First-principles data

| Crystal | Symmetry | Theory | Average volume per atom [Å³ per atom] |
|---|---|---|---|
| CuSc3As2Te2 | P-4m2 | r²SCAN | 29.2 |
| Zr4AuAg | P4/mmm, No. 123 | rMS-RPBEl | 21.2 |
| Zn3Al | Pm-3m, No. 221 | SevenNet-l3i5 (machine-learned potential) | 15.5 |
| TiW2CN2 | Amm2, No. 38 | r²SCAN | 10.1 |
| LiGaTe2 | R-3m, No. 166 | r²SCAN | 24.9 |
| Sc4Si3GeO14 | Pm, No. 6 | MACE-MPA-0 (machine-learned potential) | 11.9 |
| ZnIn2SnN4 | I-4, No. 82 | HSE | 14.4 |
| TaNbSi2As2 | P4mm, No. 99 | PET-OMat-S (machine-learned potential) | 16.4 |